HISS gives an O vacancy in amorphous In-Sn-Zn oxide (In:Sn:Zn = 4:1:1) (remark: a learned potential made the glass; leaves out levels buried in the valence band; some of its traps are shallow in r2SCAN, and may ionise in a larger cell) a standard deviation over sites of the occupied Kohn-Sham defect level, charge 0 of 0.50 eV.

DD-PBE0 gives an O vacancy in amorphous In-Y oxide (In:Y = 5:1) (remark: a learned potential made the glass; leaves out levels buried in the valence band; some of its traps are shallow in r2SCAN, and may ionise in a larger cell) a standard deviation over sites of the occupied Kohn-Sham defect level, charge 0 of 0.29 eV.